Calculated properties

formula & symmetry & functional & calculated E_gap [eV] \\
\hline
CdIn2SiO6 & R-3 & DFT-r2SCAN & 1.75 \\